{"compound": "gas-phase reaction AlBrI2 → AlI2 + Br", "method": "ωB97M-V//PBE0-D3(BJ) in PySCF", "remark": "not checked against measurements", "reaction enthalpy at 298 K [kJ/mol]": 398.2}
{"compound": "gas-phase reaction PH3 → PH2 + H", "method": "rev-vdW-DF2//PBE0-D3(BJ)", "reaction enthalpy at 298 K [kJ/mol]": 344.7}
{"compound": "gas-phase reaction SiCl2(CH3)2 → SiCl2(CH2)(CH3) + H", "method": "ωB97M-V//PBE0-D3(BJ)", "remark": "not checked against measurements", "reaction enthalpy at 298 K [kJ/mol]": 429.1}
{"compound": "gas-phase reaction AuMe3(PMe3) + NH3 → AuMe2(NH2)(PMe3) + CH4", "method": "r²SCAN-D4//PBE0-D3(BJ)", "remark": "not checked against measurements", "reaction enthalpy at 298 K [kJ/mol]": -12.9}
{"compound": "the gas-phase reaction MoH2Cp2 + cyclo[OSiH2OSiH2OSiH2] → MoH(OSiH2OSiH2OSiH3)Cp2", "system": "second reactant: a molecular model of a siloxane ring of three Si; surface modeled: silica", "method": "PBE0-D3(BJ)//ωB97X-D3(BJ)", "remark": "not checked against measurements", "reaction enthalpy at 298 K [kJ/mol]": 76.7}
{"compound": "gas-phase reaction TiEt(NMe2)3 → TiH(NMe2)3 + C2H4", "method": "ωB97M-V//PBE0-D3(BJ)", "remark": "not checked against measurements", "reaction enthalpy at 298 K [kJ/mol]": 116.2, "Gibbs energy of reaction at 298 K and 1 bar [kJ/mol]": 73, "Gibbs energy of reaction at 500 K and 1 bar [kJ/mol]": 43, "Gibbs energy of reaction at 700 K and 1 bar [kJ/mol]": 12}
{"compound": "gas-phase reaction NiHI → Ni + HI", "method": "ωB97M-V//PBE0-D3(BJ)", "remark": "not checked against measurements; spin-orbit coupling is treated only roughly; a ground state's spin is unsure", "reaction enthalpy at 298 K [kJ/mol]": 185.8, "Gibbs energy of reaction at 298 K and 1 bar [kJ/mol]": 158, "Gibbs energy of reaction at 500 K and 1 bar [kJ/mol]": 138, "Gibbs energy of reaction at 700 K and 1 bar [kJ/mol]": 119}
{"compound": "gas-phase reaction V(NEtMe)4 + NH3 → V(NH2)(NEtMe)3 + HNEtMe", "method": "PBE0-D3(BJ)", "remark": "not checked against measurements", "reaction enthalpy at 298 K [kJ/mol]": 16.5, "reaction entropy at 298 K and 1 bar [J/(mol K)]": 38}
{"compound": "gas-phase silylation reaction Al(CH3)2Cl + Si2H6 → Al(SiH3)(CH3)Cl + SiH3CH3", "method": "PW6B95-D3(BJ)//ωB97X-D3(BJ)", "remark": "not checked against measurements", "reaction enthalpy at 298 K [kJ/mol]": 3.7}
{"compound": "gas-phase reaction Nb(N(CH3)2)5 → NbH(N(CH3)2)4 + CH3NCH2", "method": "r²SCAN+rVV10//PBE0-D3(BJ)", "remark": "not checked against measurements", "reaction enthalpy at 298 K [kJ/mol]": 167.8}
{"compound": "gas-phase abstraction Nb((CH3)3CN)(N(CH3)2)3 + H → Nb(CH3C(CH2)(CH3)N)(N(CH3)2)3 + H2", "method": "r²SCAN-D4//ωB97X-D3(BJ)", "remark": "the same calculation in ωB97M-V missed its lab check on transition metals' reaction enthalpies", "reaction enthalpy at 298 K [kJ/mol]": -19.1}
{"compound": "the gas-phase reaction Ni(CH2CHCH2)Cp → Ni + cyclo[CH(CH2CHCH2)CHCHCHCH]", "method": "RPBE//PBE0-D3(BJ)", "remark": "not checked against measurements; a ground state's spin is unsure", "reaction enthalpy at 298 K [kJ/mol]": 361.9}
{"compound": "addition channel of the gas-phase RuOF4 + H2O reaction leading to Ru(OH)2F4", "method": "PBE0-D3(BJ)//ωB97X-D3(BJ)", "remark": "not checked against measurements; spin-contaminated", "reaction enthalpy at 298 K [kJ/mol]": 53.2}
{"compound": "the gas-phase oxidative addition Rh(EtCp) + HCl → RhH(EtCp)Cl", "method": "r²SCAN-D4//ωB97X-D3(BJ)", "remark": "the same calculation in ωB97M-V missed its lab check on transition metals' reaction enthalpies", "reaction enthalpy at 298 K [kJ/mol]": -245.0}
{"compound": "vapor-phase conversion of Ga(CH3)3 and SiH2Cl2 into Ga(CH3)2Cl and SiH2ClCH3 by exchange of ligands", "method": "PW6B95-D3(BJ)//ωB97X-D3(BJ)", "remark": "not checked against measurements", "reaction enthalpy at 298 K [kJ/mol]": -65.9}
{"compound": "the gas-phase ligand exchange InCl3 + Al(C2H5)3 → In(C2H5)Cl2 + Al(C2H5)2Cl", "method": "ωB97M-V//ωB97X-D3(BJ)", "remark": "not checked against measurements", "reaction enthalpy at 298 K [kJ/mol]": -79.0, "Gibbs energy of reaction at 100 °C and 1 bar [kJ/mol]": -85.3, "Gibbs energy of reaction at 200 °C and 1 bar [kJ/mol]": -87.0, "Gibbs energy of reaction at 300 °C and 1 bar [kJ/mol]": -88.7, "Gibbs energy of reaction at 400 °C and 1 bar [kJ/mol]": -90.4}